Computed values

Task: estimate the GGA-PBEsol result for Ir on Ga's site in zinc-blende GaAs [F-43m] (neutral) (remark: rough, as its electronic state depends on the k-points).
Answer: Ir–As distance to the 4 nearest As neighbors 2.36 Å